compound	symmetry	case	functional	remark	result
CH2CHCH adsorbed on Si-terminated NiSi2(111)	-	-	rev-vdW-DF2	this method missed its lab check	ΔEf [CH4(g)/H2(g) reference] 2.73 eV
substitutional nitrogen impurity (N_O) in an amorphous oxide of Ga and Zn in the atomic ratio 1:2	-	at an O position whose bonds to Zn were 1.95, 1.97, 2.00 and 2.02 Å long before the defect was created	DD-PBE0	a learned potential made the glass; not checked against measurements, and a related check on crystals missed; a single hole may be bound too weakly; one site in one model	donor ionization energy (+/0) 1.86 eV; acceptor level (0/-) below Ec 1.15 eV; donor level (+/0) above Ev 2.12 eV; acceptor ionization energy (0/-) 2.83 eV
the aqueous conversion of [Sn(NH3)(H2O)5]²⁺ (pentagonal pyramidal, singlet) to [Sn(NH3)(H2O)4]²⁺ (square pyramidal, singlet)	-	balanced by liquid water	ωB97M-V/SMD//B3LYP-D4 with 12 explicit outer waters and a learned potential's vibrations	not checked against measurements; unsure by about 10 kJ/mol	Gibbs energy change under standard-state conditions at 25 °C 9.0 kJ mol⁻¹
amorphous In-Ga-Zn oxide (In:Ga:Zn = 4:1:1)	-	O atom (bonded to 2 In and 1 Ga; 3.20 Å from the defect) at interstitial H (charge -1; as H on metal; nearest metals In at 1.9 Å, In at 2.0 Å, Ga at 2.8 Å, In at 3.0 Å and In at 3.1 Å)	r2SCAN	such values missed their lab check; a learned potential made the glass; usually not the lowest form at this charge	¹⁷O C_Q 5.21 MHz; electric field gradient asymmetry parameter 0.07
dissociation of gas-phase RhCl(NH2)⁺ into Rh(NH2)⁺ and Cl	-	-	ωB97M-V//ωB97X-D3(BJ)	not checked against measurements	dissociation energy at 0 K 2.09 eV
two-atom system of uncharged Ag and Ir in free space	-	lowest electronic state found, interaction energy divided by the bare nuclear Coulomb repulsion	scalar-relativistic r²SCAN	not checked against measurements	φ(r = 0.4 Å) 0.0619; φ(r = 0.45 Å) 0.0482; φ(r = 0.5 Å) 0.0382; φ(r = 0.6 Å) 0.0250; φ(r = 0.7 Å) 0.0167; φ(r = 0.8 Å) 0.0111
low-density a-InGaZnO4 (5.53 g/cm³) with interstitial Cl	-	at a site where it rests at charge -1 as a chloride ion, with Cl bonded to Zn at 2.32 Å, Fermi level at the conduction band minimum, against ½Cl2	r2SCAN	a learned potential made the glass; not checked against measurements; one site in one model	E_f (q = -1) -1.23 eV
alpha-Al2O3	R-3c	O(i)–O(i) center, charge +1, spin 1/2, about C1 symmetry, nucleus: Al with 6 O at 1.77 to 2.16 Å, 2.85 Å from the atom with the most spin	DD-PBE0 on HSE06 geometries	-	²⁷Al CQ -10.6 MHz; Voronoi atomic spin population ρ 0.002 electrons
otherwise H-covered 4H-SiC(0001)	-	reaction C3H8(g) → CH(CH3)2* + H* (dissociative adsorption) at two neighbouring top atoms (bare Si and bare Si), A = 0.98 nm² per surface cell	rev-vdW-DF2//r²SCAN+rVV10	r2SCAN+rVV10 missed its lab check on barriers; a higher saddle may lie on the way; a spin crossing wasn't calculated	transition-state energy relative to the adsorbed state 0.63 eV; activation energy of the reverse reaction 2.75 eV; overall kinetic barrier (largest cumulative energy climb between any state and a later one) 0.63 eV
W(110)/m-HfO2(010)/W(110) MIM structure with 5.6 added oxygen atoms per nm²	-	model's 8 O atoms bonded to two Hf and one W in the monoclinic HfO2(010) in a stack	PBEsol on r²SCAN geometries	atoms' shifts narrowly missed their lab check; one small model of the interface; the shift's zero is unsure by a few tenths of an eV	average initial-state O 1s XPS shift from the mean binding energy in the monoclinic HfO2(010) region 3–5.5 Å away from the metal -0.08 eV; lower end of the range of initial-state O 1s binding-energy shifts, relative to the line averaged over the region of monoclinic HfO2(010) lying 3 to 5.5 Å from the metal -0.40 eV; highest O 1s binding-energy shift in the initial-state approximation, referenced to the average 3–5.5 Å from the metal in monoclinic HfO2(010) 0.30 eV
Σ9 (111)/(-1-15)[1-10] asymmetric tilt grain boundary in diamond-cubic Ge	-	-	r2SCAN	not checked against measurements	work of separation of the interface 1.76 J m⁻²
methylated amorphous SiO2 (a model of SiOCH), with 2.8 Si-CH3 and 1.4 OH per nm²	-	reaction BuPO3H2 → O2P(OH)Bu* + H* (by O-H scission, opening one of the surface's Si-O bonds; BuPO3H2 = butylphosphonic acid), 1.45 nm² cell	optB88-vdW//r²SCAN+rVV10	not checked against measurements; one patch of a glass that a learned potential made; the slab may have a lower form	reaction energy from the separated reactants to the adsorbed products -0.76 eV
amorphous oxide of In and Zn in the atomic ratio 1:3	-	In atom (bonded to 6 O; 3.67 Å from the defect) at an O vacancy (charge 0; the missing O was bonded to 2 In and 2 Zn; nearest metals Zn at 1.5 Å, In at 1.9 Å, In at 2.4 Å, Zn at 2.6 Å and Zn at 3.0 Å)	r2SCAN	not checked against measurements; a learned potential made the glass; it may ionize in a larger cell; includes a lasting rearrangement of the glass; with the core hole its sign may differ	In 1s binding energy shift without final-state effects, relative to the In average in the defect-free film 0.31 eV; In 1s BE shift (initial state only, same atom, defective minus pristine) -0.03 eV
polar orthorhombic (Pca21) ZrO2 with Y on 6.25% of the cation sites and compensating vacancies on 1.56% of the O sites	-	(001) film, +1% biaxial strain, Zr30Y2O63 SQS cell, homogeneous polarization switching with polar and spacer layers interchanged	r²SCAN+rVV10	-	V‡ per cation site 34.76 Å^3; theoretical band gap Eg (at the transition state) 4.05 eV
pyrrole adsorbed on hydroxylated monoclinic ZrO2(-111), with 4.5 bridging OH per nm²	-	molecularly adsorbed at 0.75 per nm²	r²SCAN+rVV10	-	net charge of the adsorbed species by Bader partitioning 0.02 e; adsorption-induced vacuum level shift -0.02 eV
MgO	Fm-3m	point defect P(O), 1×10²⁰ cm⁻³ of defects in the -1 charge state, neglecting phonon-carrier scattering	HSE06 (partly with r²SCAN force constants) + T-matrix and Boltzmann transport	the same calculation in r2SCAN missed its lab check on dopants that give free carriers; the defect's scattering is probably a little low	κL (300 K, defect IFC perturbation only) 38.9 W/m-K
pristine Ru(0001)	-	reaction [C5H14NSi]* + HfCl4 → Cl* + [C5H14NSi]HfCl3* at a full inhibitor layer of (dimethylamino)trimethylsilane (bound by SiMe3(NMe2) → SiC5H14N* + ½ H2; 1.9 per nm²), A = 1.57 nm² per cell	r²SCAN+rVV10	-	Bader partial charge on the reacting Ru atom in the transition-state structure 0.06 e; Bader partial charge on the reacting N atom in the transition-state structure -1.45 e; Bader partial charge on the reacting Hf atom in the transition-state structure 2.37 e; Bader partial charge on the reacting Cl atom in the transition-state structure -0.63 e
C2H5* → CH3CH* + H* on the Al-terminated Al3Ta(110) surface	-	-	harmonic transition-state theory on RPBE//rev-vdW-DF2	-	base-10 logarithm of the forward reaction rate constant in s⁻¹ at 200 °C -6.4; base-10 logarithm of the forward reaction rate constant in s⁻¹ at 300 °C -3.2; base-10 logarithm of the forward reaction rate constant in s⁻¹ at 400 °C -0.9; log10 of the backward rate constant in site⁻¹ s⁻¹ at 300 °C and unit coverages 3.0
c-Si	-	C(Si)–N(i) center, charge 0, C1 symmetry, local vibrational mode: the 3rd highest of 5, mainly a stretch of Si-C	r2SCAN	-	harmonic wavenumber shift Δν for ¹⁵N-for-¹⁴N substitution at the defect's nitrogen atom -1.4 cm⁻¹; harmonic vibrational frequency shift on substituting ¹³C for the defect's ¹²C -20.1 cm⁻¹; Δω_harm (²⁸Si→³⁰Si, one Si at 1.73 Å from defect N) -3.5 cm⁻¹
Ti at the Σ7 (321)[-111] symmetric tilt grain boundary in fcc Rh	-	substituting on the most compressed Rh site, one solute atom per 0.81 nm²	r2SCAN	this method missed its lab check	energy of the segregated solute minus that of the solute on a substitutional site in bulk Rh 0.04 eV
TiNF* dissociation into TiF* and N* on the N/Ti-terminated TiN(100) surface	-	-	optB88-vdW//rev-vdW-DF2	the same calculation in rev-vdW-DF2 missed its lab check	transition-state energy relative to the adsorbed reactant 3.14 eV
solid Hf(C5H5)2(Me)Cl	-	molecular lattice, sp. gr. P21/c, primitive-cell Z = 4, hypothetical packing borrowed from the Zr congener, ordered version of a disordered structure	r²SCAN+rVV10//rev-vdW-DF2	the same calculation in rev-vdW-DF2 missed its lab check on differences between like compounds	electronic energy change on sublimation (no vibrational terms) 106.9 kJ mol⁻¹; sublimation enthalpy at 298 K from the static energy with a −2RT correction 101.9 kJ mol⁻¹
aqueous cleavage of the Si-O bond of Si(OSiH3)2(CH3)-OSiH3 (a cluster model of a low-k organosilicate) by acetic acid	-	explicit solvation by 3 extra waters, 1 molar etchant, direct channel, not via an adduct	PBE0-D3(BJ)/SMD//B3LYP-D4	this method missed its lab check	G(reactant complex) − G(separated reactants) at 25 °C 30.3 kJ mol⁻¹; transition-state free energy relative to infinitely separated reactants at 25 °C (new Si–O bond forms as old Si–O bond breaks, with 4 H transfers) 94.6 kJ mol⁻¹; relative Gibbs energy of the post-reaction complex (25 °C, separated reactants as zero) 56.4 kJ mol⁻¹
a-InGaZnO (In:Ga:Zn = 1:1:4)	-	Ga atom (bonded to 4 O at 1.81 to 1.88 Å), undefected host, quenched structure no. 1	r²SCAN with semicore states	such values missed their lab check; a learned potential made the glass	⁷¹Ga quadrupole coupling constant (C_Q) -8.7 MHz